DFT results

PBEsol predicts that NiCuAl (No. 156) has a θ_D from elastic constants of 427.9 K. r2SCAN predicts that Ta2NbCN2 (No. 38) has a θ_D from elastic constants of 566.2 K.